Simulation summary

monoclinic TaS3 (C2/m) was studied in r2SCAN+rVV10, where its energy cost of exfoliation per unit area (ΔE_exf) equals 22.3 meV Å⁻² and its exfoliation energy per unit area without the van der Waals term equals 1.7 meV Å⁻².